First-principles data

rev-vdW-DF2//r2SCAN+rVV10 gives the reaction [C4H9S]* + MoO2Cl2 → Cl* + [C4H9S]MoO2Cl at a full inhibitor layer of butanethiol (bound by BuSH + OH* → C4H9S* + H2O; 3.8 per nm²) on hydroxylated monoclinic HfO₂(1̄11) surface with 2.3 terminal and 2.3 bridging OH groups per nm² (slab cell with a surface area of 1.31 nm²) (remark: not checked against measurements; in the adsorbed product the ligand only bridges to the surface) a reaction energy from the separated reactants to the adsorbed products of -0.97 eV.